Simulation summary

r2SCAN+rVV10 run on germanium (111) surface, fully chlorine-terminated with one Cl per top Ge atom, after adsorbing 3.2 Cl per nm², surface unit cell of 1.25 nm² (remark: a rebuilt layer, which a real surface needn't reach; from a provisional projection) finished: mean ICOHP of the intact Ge–Ge back bonds before modification, for surface Ge bonded to 1 Cl of the added atoms = -5.23 eV, ICOHP_avg,after of retained Ge–Ge back bonds for surface Ge coordinated by 1 added Cl = -5.37 eV